With hybrid DFT (HSE06), we obtain for Sb substituting for Zn in Ag2ZnGeS4 [Pmn21] (1 in 4) (remark: doubtful: it includes the strain energy of another functional's geometry) a substitution energy of 3.13 eV. Calculations on substitutional ytterbium on the europium site (YbEu) in trigonal EuMg2Sb2 [P-3m1, No. 164] (1 of 6 replaced) with DFT-PBEsol yield a substitution energy of 0.40 eV.